Calculated properties

Within rev-vdW-DF2, MgZn4Te2Se3 (Cm) is found to have an average volume per atom of 27 A^3/atom.
Within HSE06, ordered Pt$_{4}$Sn$_{0.5}$Ge$_{0.5}$ (C2/m, #12) is found to have a ΔE$_{f}$ of -0.3 eV per atom.
Within PBEsol, Ga3AlP3Sb (Amm2) is found to have a bulk modulus B of 72 GPa.
Within HSE06, PtZnAg$_{2}$ (P$\bar{6}$m2, #187) (at the lattice parameters of PtAuAg$_{2}$) (remark: doubtful) is found to have an average Fermi velocity of 10.19 10⁵ m/s.
Within r2SCAN, SrLa$_{2}$PbO$_{6}$ (R$\bar{3}$, #148) (remark: without LO-TO splitting) is found to have a maximum zone-center phonon frequency (no LO-TO splitting) of 561 cm⁻¹.
Within HSE12s, LuNi$_{4}$Al (F$\bar{4}$3m, #216) is found to have an average volume per atom of 13 A^3/atom.
Within PET-MAD-S 1.6 (machine-learned potential), NaInSe$_{2}$ (C2, #5) is found to have a ΔE$_{f}$ of -1.0 eV per atom.
YAu$_{2}$Al$_{2}$ (I4/mmm, #139) was studied in r2SCAN, where its average volume per atom equals 20 A^3/atom.
Hf$_{2}$Sn (Cmmm, #65) was studied in PBEsol, where its computed bandgap energy equals 0.0 eV.
Within MACE-MPA-0 (machine-learned potential), BeZn$_{2}$CdS$_{4}$ (P$\bar{4}$2m, #111) is found to have a ΔE$_{f}$ of -0.8 eV per atom.
Within HSE06, Ba2Mg3Ge (R-3m) is found to have an elastic constant C$_{33}$ of 48.34 GPa, an elastic constant C$_{44}$ of 18.02 GPa, a ν (Hill average) of 0.248, a longitudinal sound velocity v$_{l}$ (polycrystalline) of 3.667 km s⁻¹, a transverse elastic wave velocity in the polycrystal of 2.122 km s⁻¹ and a θ$_{D}$ from the mean sound velocity of 225.3 K.
CaCu$_{2}$SiSe$_{4}$ (I$\bar{4}$2m, #121) (at the lattice parameters of CaCu$_{2}$SiS$_{4}$) was studied in HSE06 (remark: without LO-TO splitting), where its maximum zone-center phonon frequency (no LO-TO splitting) equals 492 cm⁻¹.
MoSi$_{2}$C$_{3}$ (P3m1, #156) was studied in PBEsol, where its ΔE$_{f}$ equals 0.1 eV per atom.
Within PBEsol, RbCl$_{2}$F (P4/mmm, #123) (uniaxially strained by -0.5% along [100]) (remark: without LO-TO splitting) is found to have a maximum zone-center phonon frequency (no LO-TO splitting) of 443 cm⁻¹.
Within r2SCAN+SOC, Cu3BiS2Te2 (Cmm2) (remark: doubtful: it includes the strain energy of another functional's geometry) is found to have a ΔE$_{f}$ of 0.0 eV per atom.
MgCu2SiSe4 (I-42m) was studied in r2SCAN, where its crystallographic density D$_{x}$ equals 4.689 g/cc, its mean NN distance equals 2.366 Å, its unit cell dimension a equals 5.681 Å, its c equals 10.87 Å and its mean distance between the magnesium site and the 4 closest atoms equals 2.591 Å. In experiments on MgCu2SiSe4 (phase not stated), the density is 4.676 g/cm³ (single crystal, orthorhombic, calculated from X-ray cell).